[MS0] Ti2Ru2Co2ZnAl (P-4m2): mean density of states in a window of roughly ±0.2 eV centred on EF = 0.634 states/eV per atom
[r2SCAN] MnAl12 (No. 204), at 20 GPa: lattice parameter along the a axis = 7.054 angstrom, ρ_calc = 3.583 g/cc, mean nearest-neighbour distance = 2.529 angstrom, shortest Al–neighbor distance in the first coordination shell = 2.529 angstrom, first-shell Al bond distance (max.) = 2.703 angstrom, relative volume variation = -13.59 % [experiment: MnAl12 (1/0 cubic approximant, Im-3) at ambient pressure: a = 7.5 Å]
[HSE06] Pt3Al5 (No. 65), on the lattice of Pt3Cu5: theoretical E_gap = 0.00 eV
[PET-OMat-S+D3(BJ) (machine-learned potential)] In2Ga3As5 (Imm2): volume per atom = 25.1 Å³ per atom
[PET-OMAD-S (machine-learned potential)] Cu5AuAg2In6Sn2 (Fmm2), +2.4% biaxial strain in the (010) plane: strain energy per atom = 4.865 meV/atom, mean in-plane stress (negative in compression) = 1.537 GPa
[HSE06] CoCu11 (No. 12), +4.5% biaxial strain in the (010) plane: mean density of states in a window of roughly ±0.4 eV centred on EF = 0.242 states/eV per atom, spin polarisation in the vicinity of the Fermi level = -4.54 %, maximum local spin moment = 2.012 Bohr magnetons
[PBEsol] ScFeGe (No. 139), spins ferromagnetic: volume per atom = 15.7 Å³ per atom
[SevenNet-0 (machine-learned potential)] Fe2Co3Pt4 (No. 12) (remark: without LO-TO splitting): highest phonon wavenumber at q = 0 (without LO–TO splitting) = 191 cm^-1
[SCAN] Al3BN4 (No. 44): me* = 0.44 m0
[r2SCAN] LiAu2F6 (No. 150), on the lattice of LiCu2F6: mean nearest-neighbour distance = 1.936 angstrom, avg. NN distance at the Au site (6 neighbors) = 2.065 angstrom
[r2SCAN] CrPtGa (No. 156): E_f = -0.34 eV atom⁻¹
[B1WC] Mg2ZnCdO4 (No. 1), P1 order (remark: doubtful: it includes the strain energy of another functional's geometry): relative energy E_rel (reference: C2/m ordering) = 1.159 meV/atom